Crystal & System & Method & Remark & Si 2p3/2 XPS binding energy referred to the vacuum level of the surface before adsorption and calibrated to a single measured peak [eV] & Si 2p3/2 binding energy shift relative to the substrate peak [eV] \\
\hline
silicon (100) surface in the 2×1 reconstruction with one hydrogen atom bonded to each dimer atom & surface Si atom (bonded to 3 Si, and to Co of the adsorbate; 0.2 Å below the adsorbate-free surface's top heavy atom; one of 2 alike) beside the adsorbed product of the step Si-H* + CoCp2 → Si-Co(C5H5)* + CpH, adsorption density 0.85 nm⁻² & PBEsol ΔSCF on r2SCAN+rVV10 geometries & its lab check passed, but had no case like this; the product may have lower forms & 103.82 & -0.17 \\
dried amorphous SiO2 surface with strained, exposed Si and a free OH density of 1.4 nm⁻² & surface Si atom (bonded to 3 O, and to O of the adsorbate; 3.0 Å below the adsorbate-free surface's top heavy atom) beside reacted butanal (inserted into a surface Si-O bond), adsorption density 0.69 nm⁻² & HSE06 ΔSCF on r2SCAN+rVV10 geometries & its lab check passed, but had no case like this; one small patch, and a learned potential made the glass; the surface is metastable, as it has a lower form; other products may be lower & 108.80 & -0.05 \\